{"formula": "junction between Ge and ZnSe (substrate: GaAs(110))", "xc": "HSE06 with spin–orbit coupling", "VBM of the first layer relative to the second layer [eV]": 1.55, "computed bandgap of the first layer [eV]": 0.711, "computed bandgap of the second layer [eV]": 2.32, "measured": "the interface of Ge with ZnSe: valence band offset 1.4 eV (Ge's edge is the higher, photoemission)"}
{"formula": "junction between β-Ga1.5Al0.5O3 and β-Al0.5In0.25Ga1.25O3 (substrate: β-Ga2O3(−201))", "xc": "a dielectric-dependent hybrid with spin–orbit coupling", "remark": "this method failed a lab check: barrier for holes", "VBM of the first layer relative to the second layer [eV]": -0.164}
{"formula": "KNbO3/Ba0.5Pb0.5TiO3 on K0.5Na0.5TaO3(001)", "xc": "a dielectric-dependent hybrid with spin–orbit coupling", "VBM of the first layer relative to the second layer [eV]": -0.854, "computed bandgap of the first layer [eV]": 2.96, "computed bandgap of the second layer [eV]": 2.52}
{"formula": "junction between In0.75Al0.1875Ga0.0625P and Zn0.3125Cd0.1875Mg0.5S (substrate: GaAs(110))", "xc": "HSE06 with spin–orbit coupling", "VBM of the first layer relative to the second layer [eV]": 1.50, "computed bandgap of the first layer [eV]": 1.89, "computed bandgap of the second layer [eV]": 3.45}
{"formula": "junction between LaScO3 and BaSnO3 (substrate: Ba0.5Pb0.5SnO3(001))", "xc": "a dielectric-dependent hybrid with spin–orbit coupling", "VBM of the first layer relative to the second layer [eV]": 0.463, "computed bandgap of the first layer [eV]": 6.10, "computed bandgap of the second layer [eV]": 3.18}
{"formula": "junction between β-Ga0.75Al1.25O3 and β-Ga1.75Al0.25O3 (substrate: β-Ga1.75Al0.25O3(010))", "xc": "a dielectric-dependent hybrid with spin–orbit coupling", "remark": "this method failed a lab check: barrier for holes", "VBM of the first layer relative to the second layer [eV]": -0.103}
{"formula": "junction between Ga0.1875Al0.8125N and In0.25Al0.1875Ga0.5625N (substrate: GaN(0001))", "xc": "HSE06 with spin–orbit coupling", "remark": "this method failed a lab check: barrier for holes", "VBM of the first layer relative to the second layer [eV]": -0.507}
{"formula": "junction between GaSb0.0625As0.9375 and Sn0.125Ge0.875 (substrate: Ge(110))", "xc": "HSE06 with spin–orbit coupling", "VBM of the first layer relative to the second layer [eV]": -0.731, "computed bandgap of the first layer [eV]": 1.15, "computed bandgap of the second layer [eV]": 0.266}
{"formula": "GaN/In0.1875Al0.375Ga0.4375N on GaN(10−10)", "xc": "HSE06 with spin–orbit coupling", "remark": "this method failed a lab check: barrier for holes", "VBM of the first layer relative to the second layer [eV]": 0.0996}
{"formula": "junction between SrSn0.75Hf0.25O3 and Ca0.5Sr0.5ZrO3 (substrate: Ca0.5Sr0.5ZrO3(001))", "xc": "a dielectric-dependent hybrid with spin–orbit coupling", "VBM of the first layer relative to the second layer [eV]": -0.0792, "computed bandgap of the first layer [eV]": 5.26, "computed bandgap of the second layer [eV]": 6.00}
{"formula": "Ge/GaP0.6875Sb0.3125 on GaAs(110)", "xc": "HSE06 with spin–orbit coupling", "VBM of the first layer relative to the second layer [eV]": 0.416, "computed bandgap of the first layer [eV]": 0.711}
{"formula": "junction between β-Ga2O3 and β-Ga1.25Al0.75O3 (substrate: β-AlIn0.25Ga0.75O3(001))", "xc": "a dielectric-dependent hybrid with spin–orbit coupling", "remark": "this method failed a lab check: barrier for holes", "VBM of the first layer relative to the second layer [eV]": 0.0562}
{"formula": "junction between Ge and Al0.75In0.25P (substrate: Ge(110))", "xc": "HSE06 with spin–orbit coupling", "VBM of the first layer relative to the second layer [eV]": 1.49, "computed bandgap of the first layer [eV]": 0.716, "computed bandgap of the second layer [eV]": 2.15}
{"formula": "junction between Mg0.9375Cd0.0625Se and AlAs0.125P0.25Sb0.625 (substrate: Mg0.9375Cd0.0625Se(110))", "xc": "HSE06 with spin–orbit coupling", "VBM of the first layer relative to the second layer [eV]": -2.04, "computed bandgap of the first layer [eV]": 3.33, "computed bandgap of the second layer [eV]": 1.42}
{"formula": "SrTiO3/CaHfO3 on AgNbO3(001)", "xc": "a dielectric-dependent hybrid with spin–orbit coupling", "VBM of the first layer relative to the second layer [eV]": 0.683, "computed bandgap of the first layer [eV]": 3.44, "computed bandgap of the second layer [eV]": 6.72}
{"formula": "junction between Zn0.375Cd0.625S0.0625Se0.9375 and Al0.6875Ga0.3125As0.5Sb0.5 (substrate: ZnS0.25Te0.75(110))", "xc": "HSE06 with spin–orbit coupling", "VBM of the first layer relative to the second layer [eV]": -1.08, "computed bandgap of the first layer [eV]": 1.66, "computed bandgap of the second layer [eV]": 1.57}
{"formula": "junction between NaTaO3 and Pb0.5Ba0.5TiO3 (substrate: Pb0.5Ba0.5TiO3(001))", "xc": "a dielectric-dependent hybrid with spin–orbit coupling", "VBM of the first layer relative to the second layer [eV]": -1.01, "computed bandgap of the first layer [eV]": 4.14, "computed bandgap of the second layer [eV]": 2.55}
{"formula": "Al0.9375Ga0.0625As/Ge on GaAs(110)", "xc": "HSE06 with spin–orbit coupling", "VBM of the first layer relative to the second layer [eV]": -1.21, "computed bandgap of the first layer [eV]": 1.96, "computed bandgap of the second layer [eV]": 0.711}
{"formula": "junction between β-Al0.5In0.25Ga1.25O3 and β-In0.5Al0.5GaO3 (substrate: β-Ga2O3(010))", "xc": "a dielectric-dependent hybrid with spin–orbit coupling", "remark": "this method failed a lab check: barrier for holes", "VBM of the first layer relative to the second layer [eV]": -0.134}
{"formula": "junction between β-Al0.5In0.25Ga1.25O3 and β-In0.5Al0.5GaO3 (substrate: β-In0.5Al0.5GaO3(001))", "xc": "a dielectric-dependent hybrid with spin–orbit coupling", "remark": "this method failed a lab check: barrier for holes", "VBM of the first layer relative to the second layer [eV]": -0.0804}
{"formula": "junction between KNb0.5Ta0.5O3 and KNbO3 (substrate: KNb0.5Ta0.5O3(001))", "xc": "a dielectric-dependent hybrid with spin–orbit coupling", "VBM of the first layer relative to the second layer [eV]": -0.0900, "computed bandgap of the first layer [eV]": 3.29, "computed bandgap of the second layer [eV]": 2.90}
{"formula": "Y0.5Bi0.5ScO3/NaTa0.25Nb0.75O3 on SrTiO3(001)", "xc": "a dielectric-dependent hybrid with spin–orbit coupling", "VBM of the first layer relative to the second layer [eV]": 1.25, "computed bandgap of the first layer [eV]": 4.16, "computed bandgap of the second layer [eV]": 3.61}
{"formula": "junction between ZnO and Zn0.8125Cd0.1875O (substrate: ZnO(0001))", "xc": "HSE06 with spin–orbit coupling", "remark": "this method failed a lab check: barrier for holes", "VBM of the first layer relative to the second layer [eV]": -0.0956}
{"formula": "SrSnO3/KTaO3 on SrSnO3(001)", "xc": "a dielectric-dependent hybrid with spin–orbit coupling", "VBM of the first layer relative to the second layer [eV]": -0.499, "computed bandgap of the first layer [eV]": 4.28, "computed bandgap of the second layer [eV]": 3.66}
{"formula": "junction between PbSnO3 and Sr0.5Ba0.5HfO3 (substrate: LaInO3(001))", "xc": "a dielectric-dependent hybrid with spin–orbit coupling", "VBM of the first layer relative to the second layer [eV]": 0.744, "computed bandgap of the first layer [eV]": 2.99, "computed bandgap of the second layer [eV]": 6.00}
{"formula": "junction between β-Ga2O3 and β-Ga1.75Al0.25O3 (substrate: β-Al0.75Ga1.25O3(−201))", "xc": "a dielectric-dependent hybrid with spin–orbit coupling", "remark": "this method failed a lab check: barrier for holes", "VBM of the first layer relative to the second layer [eV]": 0.0335}
{"formula": "junction between PbSn0.5Zr0.5O3 and LaIn0.5Sc0.5O3 (substrate: KTaO3(001))", "xc": "a dielectric-dependent hybrid with spin–orbit coupling", "VBM of the first layer relative to the second layer [eV]": 0.511, "computed bandgap of the first layer [eV]": 3.10, "computed bandgap of the second layer [eV]": 6.54}
{"formula": "SrZrO3/SrHf0.75Sn0.25O3 on KTaO3(001)", "xc": "a dielectric-dependent hybrid with spin–orbit coupling", "VBM of the first layer relative to the second layer [eV]": 0.00216, "computed bandgap of the first layer [eV]": 5.90, "computed bandgap of the second layer [eV]": 6.82}
{"formula": "junction between Sr0.5Ba0.5HfO3 and Pb0.5Sr0.5HfO3 (substrate: Pb0.5Sr0.5HfO3(001))", "xc": "a dielectric-dependent hybrid with spin–orbit coupling", "VBM of the first layer relative to the second layer [eV]": -1.20, "computed bandgap of the first layer [eV]": 5.97, "computed bandgap of the second layer [eV]": 4.27}
{"formula": "junction between Ga0.8125Al0.1875N and Ga0.9375Al0.0625N (substrate: Ga0.8125Al0.1875N(10−10))", "xc": "HSE06 with spin–orbit coupling", "remark": "this method failed a lab check: barrier for holes", "VBM of the first layer relative to the second layer [eV]": -0.0842}
{"formula": "junction between In0.1875Al0.5625Ga0.25N and Ga0.8125Al0.1875N (substrate: GaN(10−10))", "xc": "HSE06 with spin–orbit coupling", "remark": "this method failed a lab check: barrier for holes", "VBM of the first layer relative to the second layer [eV]": -0.0906}
{"formula": "junction between LaScO3 and KNbO3 (substrate: KNbO3(001))", "xc": "a dielectric-dependent hybrid with spin–orbit coupling", "VBM of the first layer relative to the second layer [eV]": -0.103, "computed bandgap of the first layer [eV]": 6.20, "computed bandgap of the second layer [eV]": 2.89}